Within DFT (PBEsol), the (10-10) surface of AuNiBi2 [P-3m1] (3.8 Å film) is found to have a γ_surf of 0.51 J m⁻². The (11-20) surface of Zr2TaC2N [P3m1] (9.7 Å film) was studied in DFT (PBEsol), where its γ_surf equals 3.18 J m⁻². A (101̄1) slab of hcp Ru (4.1 Å slab) was studied in hybrid DFT (HSE06) (remark: doubtful: it includes the strain energy of another functional's geometry), where its γ_surf equals 3.07 J m⁻². A (001) slab of YBiO₄ [P2/c, No. 13] (8.2 Å slab) was studied in DFT (r2SCAN), where its γ_surf equals 1.16 J m⁻². Within DFT (PBEsol), a (112̄0) slab of PdNiIn₂Bi [P3m1, No. 156] (6.7 Å slab) is found to have a γ_surf of 0.79 J m⁻². A (100) slab of Np₂Pd₂In [P4/mbm, No. 127] (7.5 Å slab) was studied in PBEsol+SOC (remark: not the ground state), where its γ_surf equals 1.54 J m⁻². A (010) slab of Pb₂CdSeTe₂ [Imm2, No. 44] (6.2 Å slab) was studied in r2SCAN+SOC (remark: doubtful: it includes the strain energy of another functional's geometry), where its γ_surf equals 0.12 J m⁻². A (112̄0) slab of ordered ScTe₀.₅Se₀.₅ [R3̄m, No. 166] (13.8 Å slab) was studied in GAM (remark: doubtful: it includes the strain energy of another functional's geometry), where its γ_surf equals 0.58 J m⁻². A (101) slab of Mg₂Pd [I4/mcm, No. 140] (4.2 Å slab) was studied in DFT (r2SCAN), where its γ_surf equals 1.03 J m⁻². Within HSE03+SOC, the (100) surface of SrCaSi4 [I-4m2] (8.6 Å film) (remark: doubtful: it includes the strain energy of another functional's geometry) is found to have a γ_surf of 0.79 J m⁻². A (100) slab of TiV₅ [Cmmm, No. 65] (4.3 Å slab) was studied in DFT (PBEsol), where its γ_surf equals 2.46 J m⁻². Within PET-OMAD-S (machine-learned potential), a (112̄0) slab of Ag₂PdSn [P6̄m2, No. 187] (9.0 Å slab) is found to have a γ_surf of 0.63 J m⁻². A (110) slab of SrPtIn₄ [Cmcm, No. 63] (13.2 Å slab) was studied in PET-OMat-S (machine-learned potential), where its γ_surf equals 0.61 J m⁻². The (010) surface of MnFe4Ni [Amm2] (8.5 Å film) was studied in DFT (PBEsol), where its γ_surf equals 2.73 J m⁻². A (101̄0) slab of FePt₂ [P6₃/mmc, No. 194] (14.9 Å slab) was studied in HSEsol (remark: doubtful: it includes the strain energy of another functional's geometry), where its γ_surf equals 1.98 J m⁻². Within DFT (r2SCAN), a (101) slab of EuAgSeF [P4/nmm, No. 129] (11.1 Å slab) (remark: doubtful: it includes the strain energy of another functional's geometry) is found to have a γ_surf of 0.71 J m⁻².